Simulation summary

1. Ba₂HgO₂Br₂ [C2/m], +2.4% uniaxial deformation along [001]: r2SCAN+D4 V/N 26.6 A^3/atom